Simulation summary

Crystal & Space group & System & Theory & Remark & Result \\
\hline
NbN (niobium nitride) & Fm$\bar{3}$m, #225 & in shear on (110) along [001], other stresses relaxed & DFT (r2SCAN) & in r2SCAN the structure is unstable, or nearly so, even before it's strained; past the peak, where the crystal may have given way & elastic strain energy per atom at a shear strain of 49% 853.8 meV atom⁻¹ \\
CdSe & P63mc & wurtzite structure, in shear on (0001) along [1-100], other stresses relaxed & DFT (r2SCAN) & - & elastic strain energy per atom at a shear strain of 21% 46.3 meV atom⁻¹; elastic strain energy per atom at a shear strain of 24.5% 60.4 meV atom⁻¹; elastic strain energy per atom at a shear strain of 28% 75.0 meV atom⁻¹; elastic strain energy per atom at a shear strain of 31.5% 89.2 meV atom⁻¹; elastic strain energy per atom at a shear strain of 35% 101.5 meV atom⁻¹ \\
SnS$_2$ (tin sulfide) & P$\bar{3}$m1, #164 & 1T polytype, in shear on (0001) along [-1100], other stresses relaxed & r²SCAN+rVV10 & the indices depend on the axes' setting, which may be turned 180° about c from the usual one & elastic strain energy per atom at a shear strain of 1.4% 0.1 meV atom⁻¹; elastic strain energy per atom at a shear strain of 3.5% 0.9 meV atom⁻¹; elastic strain energy per atom at a shear strain of 7% 3.6 meV atom⁻¹; elastic strain energy per atom at a shear strain of 8.8% 5.6 meV atom⁻¹; elastic strain energy per atom at a shear strain of 10.5% 7.8 meV atom⁻¹; elastic strain energy per atom at a shear strain of 12.2% 10.0 meV atom⁻¹ \\
Si & P6$_3$/mmc, #194 & hexagonal-diamond structure, in shear on (0001) along [2-1-10], other stresses relaxed & DFT (r2SCAN) & - & elastic strain energy per atom at a shear strain of 1.4% 0.7 meV atom⁻¹; elastic strain energy per atom at a shear strain of 3.5% 4.2 meV atom⁻¹; elastic strain energy per atom at a shear strain of 7% 16.6 meV atom⁻¹; elastic strain energy per atom at a shear strain of 10.5% 37.3 meV atom⁻¹; elastic strain energy per atom at a shear strain of 14% 65.7 meV atom⁻¹; elastic strain energy per atom at a shear strain of 17.5% 101.3 meV atom⁻¹ \\
NiSi (nickel silicide) & Pnma, #62 & MnP-type structure, axes b < a < c, in uniaxial strain normal to (010), lateral lattice held & DFT (r2SCAN) & past the first instability in r2SCAN & strain energy at 15% tensile strain 172.4 meV atom⁻¹; strain energy at 18% tensile strain 236.7 meV atom⁻¹; strain energy at 21% tensile strain 306.4 meV atom⁻¹; strain energy at 24% tensile strain 379.9 meV atom⁻¹; strain energy at 27% tensile strain 456.0 meV atom⁻¹; strain energy at 30% tensile strain 534.6 meV atom⁻¹ \\
TiN (titanium nitride) & Fm$\bar{3}$m, #225 & ordered alloy with Ta substituting for 1 of 8 Ti atoms, neutral Ti7TaN8 cell of symmetry Fm-3m, in tension along [100], other stresses relaxed & DFT (r2SCAN) & - & strain energy at 1% tensile strain 1.6 meV atom⁻¹; strain energy at 2.5% tensile strain 9.8 meV atom⁻¹; strain energy at 5% tensile strain 35.9 meV atom⁻¹; strain energy at 7.5% tensile strain 73.6 meV atom⁻¹; strain energy at 10% tensile strain 118.8 meV atom⁻¹; strain energy at 12.5% tensile strain 167.5 meV atom⁻¹ \\
CdS (cadmium sulfide) & F$\bar{4}$3m, #216 & in tension along [111], other stresses relaxed & DFT (r2SCAN) & - & strain energy at 15% tensile strain 123.5 meV atom⁻¹; strain energy at 16.7% tensile strain 149.8 meV atom⁻¹; strain energy at 17.5% tensile strain 162.8 meV atom⁻¹; strain energy at 18.1% tensile strain 172.6 meV atom⁻¹; strain energy at 18.8% tensile strain 182.2 meV atom⁻¹; strain energy at 20% tensile strain 200.2 meV atom⁻¹ \\
Hf & P6$_3$/mmc, #194 & in tension along [2-1-10], other stresses relaxed & DFT (r2SCAN) & - & strain energy at 8.1% tensile strain 50.8 meV atom⁻¹; strain energy at 8.8% tensile strain 56.1 meV atom⁻¹; strain energy at 10% tensile strain 66.0 meV atom⁻¹ \\
Nb & Im-3m & in shear on (112) along [11-1], other stresses relaxed & DFT (r2SCAN) & the structure may change to another form before the highest stress & elastic strain energy per atom at a shear strain of 4.4% 3.0 meV atom⁻¹; elastic strain energy per atom at a shear strain of 5.2% 4.2 meV atom⁻¹; elastic strain energy per atom at a shear strain of 6.1% 5.7 meV atom⁻¹; elastic strain energy per atom at a shear strain of 7% 7.7 meV atom⁻¹; elastic strain energy per atom at a shear strain of 7.9% 9.4 meV atom⁻¹; elastic strain energy per atom at a shear strain of 8.3% 10.5 meV atom⁻¹ \\
Ru & P6$_3$/mmc, #194 & ordered alloy with Pd substituting for 1 of 16 Ru atoms, neutral Ru15Pd cell of symmetry P-6m2, in tension along [0001], other stresses relaxed & DFT (r2SCAN) & run without spin, though a magnetic state lies lower at the highest stress & strain energy at 1% tensile strain 2.3 meV atom⁻¹; strain energy at 2.5% tensile strain 13.9 meV atom⁻¹; strain energy at 5% tensile strain 52.9 meV atom⁻¹; strain energy at 7.5% tensile strain 111.9 meV atom⁻¹; strain energy at 8.8% tensile strain 146.5 meV atom⁻¹; strain energy at 10% tensile strain 182.7 meV atom⁻¹ \\
ScN (scandium nitride) & Fm$\bar{3}$m, #225 & in tension along [100], other stresses relaxed & DFT (r2SCAN) & past the first instability in r2SCAN & strain energy at 5% tensile strain 26.4 meV atom⁻¹; strain energy at 7.5% tensile strain 53.9 meV atom⁻¹; strain energy at 10% tensile strain 87.1 meV atom⁻¹; strain energy at 12.5% tensile strain 124.1 meV atom⁻¹; strain energy at 15% tensile strain 163.2 meV atom⁻¹; strain energy at 17.5% tensile strain 203.5 meV atom⁻¹ \\
Ta-Al compound TaAl$_3$ & I4/mmm, #139 & D022 structure, in compression along [001], other stresses relaxed & DFT (r2SCAN) & - & E$_{strain}$ at 12% compressive strain 218.7 meV atom⁻¹; E$_{strain}$ at 14% compressive strain 293.1 meV atom⁻¹; E$_{strain}$ at 15% compressive strain 330.8 meV atom⁻¹; E$_{strain}$ at 16% compressive strain 367.8 meV atom⁻¹ \\